Computed values

HSE run on tetragonal Sc₂RuCo(110) slab (space group P4/mmm), 11.1 Å thick film (remark: doubtful: it includes the strain energy of another functional's geometry) finished: surface formation energy = 2.20 J m-2
HSEsol run on Cs2ThCl6 (space group Fm-3m), (111) surface, 18.5 Å film finished: computed bandgap = 6.54 eV
rev-vdW-DF2 run on tetragonal TiNb₃C₂N₂ (space group I4/mmm), neutral C-on-N antisite defect (CN), 32-atom simulation cell, with respect to the elemental phases (remark: doubtful: it includes the strain energy of another functional's geometry) finished: defect formation energy = 1.30 eV
HSE run on Ti2CrZn (space group P4/mmm), (110) surface, 4.3 Å film finished: computed bandgap = 0.00 eV
r²SCAN run on rhombohedral ordered Mg₀.₂₅Cd₀.₇₅S₀.₅Se₀.₅ (space group R3m), substitutional Bi on the Mg site (BiMg), 1 out of 4 finished: a-axis lattice constant = 4.253 Å, c-axis length = 41.44 Å, mean dopant–neighbour distance over the 4 closest atoms = 2.856 Å, ΔV/V (per-atom volumes) = 2.401 %
HSE run on Zr3Ti4N7 (space group R-3m), C substituting for N (site 4 of 4), 14.3% C finished: density of states within about 0.4 eV of the Fermi energy = 0.288 states/eV per atom
GGA-PBEsol run on SnTiO₃, freestanding sheet finished: electron affinity = 3.18 eV
r²SCAN run on D019 Ti₃Sn, substitutional Bi on the Sn site (BiSn), 1 out of 6 finished: substitution energy = 0.78 eV
r²SCAN run on trigonal Pb₃SSe₂(112̄0) slab (space group P3̄m1), 8.5 Å thick film finished: average nearest-neighbour interatomic distance = 2.798 Å, film thickness (nucleus to nucleus) = 6.541 Å, shortest interatomic contact = 2.734 Å
r²SCAN run on tetragonal Ca₅Mg₄Y(101) slab (space group P4/mmm), 11.4 Å thick film finished: surface formation energy = 0.71 J m-2
HISS run on CaMnFeSi2 (space group I-4m2), (100) surface, 3.8 Å film finished: computed bandgap = 0.00 eV
r²SCAN+SOC run on Y3PtAuAgIn3 (space group P3) finished: density of states within about 0.4 eV of the Fermi energy = 0.391 states/eV per atom